Crystal	Space group	System	Theory	Remark	Result	experiment
TaNi4Cu	F-43m	neutral Cu vacancy, 24-atom cell	HSE06	-	N(E) within ~0.4 eV of E_F 0.469 states/eV per atom	-
NiSbAs	Pmn21	(100) surface, 9.3 Å film	PBEsol	-	work function Φ 4.7 eV	-
triclinic ordered Cu₂SiTe₁.₅Se₁.₅	P1, triclinic	-	OFR2	doubtful: it includes the strain energy of another functional's geometry	ΔH_mix relative to Cu₂SiSe₃ (Cc) and Cu₂SiTe₃ (Cc) 14.02 meV/atom	-
Sr₂AuBi	-	film with its surfaces parallel to the (110) planes, about 8 Å thick, with Sb for the outermost Bi	HSE12s+SOC	doubtful: the gap is so narrow that the bands may be crossed or inverted	theoretical smallest direct gap 0.317 eV	-
RaThN2	P63/mmc	neutral N vacancy, 32-atom cell, from the pure elements	PBEsol	-	energy of formation 2.3 eV	-
Sr4P2ClBr	P2/m	neutral P vacancy (site 2 of 2), 32-atom cell, from the pure elements	PBEsol	-	energy of formation 3.6 eV	-
orthorhombic ordered Ta₀.₅Nb₀.₅W₃	Cmmm, orthorhombic	-	r2SCAN	-	N(E) within ~0.4 eV of E_F 0.395 states/eV per atom	-
monoclinic In₂HfSe₃	P2₁/m, monoclinic	Zn-for-In substitution (6-fold site), 1 in 8	rVV10	-	theoretical HOMO-LUMO gap 0.000 eV	-
monoclinic barium tungstate (BaWO₄)	P2₁/m, monoclinic	N-for-O substitution (site 2 of 3), 1 in 16	HSE06	-	theoretical largest eigenvalue gap in the neighborhood of the Fermi level 1.912 eV; theoretical HOMO-LUMO gap 1.642 eV; net spin magnetic moment per cell 1 μB; highest spin moment of any atom 0.522 μB	-
tetragonal zirconium silicon sulfide (ZrSiS)	P4/nmm, tetragonal	Sb-for-Si substitution, 1 in 8	WC	doubtful: it includes the strain energy of another functional's geometry	substitution energy 1.4 eV	-
orthorhombic Mn₂Fe₂Ni₂Pd	Imm2, orthorhombic	-	PBEsol	doubtful	volume per atom 11 Å³ per atom	-
monoclinic Al₂NP	Cm, monoclinic	-	r2SCAN	-	ΔE_f -0.9 eV per atom	-
rhombohedral Sc₂Hf₂Zr	R-3m, rhombohedral	(0001) surface plane, 13.0 Å film	HSE06	doubtful: it includes the strain energy of another functional's geometry	surface energy 2.2 J m-2	-
trigonal ordered InP₀.₆₂₅As₀.₃₇₅	P3m1, trigonal	neutral In vacancy (site 6 of 8), 48-atom cell, from the pure elements	PBEsol	doubtful	energy of formation 3.8 eV	-
tetragonal SrNi₄Sn₂	I4/mcm, tetragonal	-	SevenNet-l3i5 (machine-learned potential)	-	ΔE_f -0.3 eV per atom	-
tetragonal CaAgCuSi₂	I-4m2, tetragonal	-	r2SCAN	-	volume per atom 18 Å³ per atom	-
NiCuIn₄	-	film with its surfaces parallel to the (101) planes, about 7 Å thick ({111} on the underlying cubic axes)	HISS	-	N(E) within ~0.2 eV of E_F 0.407 states/eV per atom	-
tetragonal TaRuRhGa	I-4m2, tetragonal	(100) surface plane, 8.2 Å film	AM05	doubtful: it includes the strain energy of another functional's geometry	surface energy 2.7 J m-2	-
hexagonal Nb₂Mn₃Rh	P6₃/mmc, hexagonal	Cu-for-Rh substitution, 1 in 6	PBEsol	-	N(E) within ~0.4 eV of E_F 1.074 states/eV per atom	-
tetragonal YMn₂B₂	I4/mmm, tetragonal	(100) surface plane, 5.1 Å film	LDA	-	work function Φ 3.8 eV	-
Pb2MgCdSn2Se6	C2	-	mTASK	-	effective mass of electrons 0.31 m_0	-
orthorhombic NiSn₂	Pnma, orthorhombic	(010) surface plane, 8.0 Å film	HSE06	-	work function Φ 4.4 eV	-
trigonal Ge₂Bi₂Se₅	P-3m1, trigonal	atomically thin sheet, 1 layer	HSE06	-	ionization potential 5.9 eV	-
UAu2	P6/mmm	(10-10) surface, 12.4 Å film	rVV10	not the ground state; doubtful: it includes the strain energy of another functional's geometry	surface energy 1.5 J m-2	-
orthorhombic gallium monoxide (GaO)	Immm, orthorhombic	Cd-for-Ga substitution, 1 in 18	BLYP+D3	-	theoretical largest eigenvalue gap in the neighborhood of the Fermi level 1.501 eV; theoretical HOMO-LUMO gap 0.000 eV	-
CuAlGe	F-43m	-	HSE06	doubtful: it includes the strain energy of another functional's geometry	ΔE_f 0.0 eV per atom	-
orthorhombic InAl₂As₃	Cmc2₁, orthorhombic	(100) surface plane, 12.3 Å film	PBEsol	-	theoretical E_g 1.4 eV	-
tetragonal ScNiAlN	P4/nmm, tetragonal	-	PBEsol	-	elastic stiffness constant C33 271.9 GPa; elastic stiffness constant C44 49.30 GPa; Poisson's ratio (Voigt–Reuss–Hill average) 0.329; longitudinal sound speed in the polycrystalline material 6.991 km/s; S-wave velocity of the polycrystalline material 3.527 km/s; Debye temperature from elastic wave velocities 505.3 K	-
tetragonal Y₄SiSb₂	I-42d, tetragonal	Bi-for-Sb substitution, 1 in 8	HSE06	-	substitution energy 0.6 eV	-
orthorhombic Fe₄CoIr₇	Cmmm, orthorhombic	-	r2SCAN	not the ground state	N(E) within ~0.4 eV of E_F 1.002 states/eV per atom; spin polarization around the Fermi energy -8.50 %; highest spin moment of any atom 3.104 μB; ΔH_mix relative to Fe₅Ir₇ (Cmmm) and Co₅Ir₇ (Cmmm) 2.101 meV/atom	-
hexagonal Ta₃NiS₆	P6₃22, hexagonal	neutral Ni on the Ta site (site 2 of 2), 40-atom cell	r2SCAN	-	N(E) within ~0.4 eV of E_F 0.373 states/eV per atom; spin polarization around the Fermi energy -6.97 %; net spin magnetic moment per cell 6.527 μB; highest spin moment of any atom 1.176 μB	-
orthorhombic tin monoxide (SnO)	Pca2₁, orthorhombic	atomically thin sheet, 2 layers	r²SCAN+rVV10	-	ionization potential 5.4 eV	SnO (P4/nmm): ionisation energy = 4.65 eV (film, p-type, measured in air, photoelectron spectroscopy in air)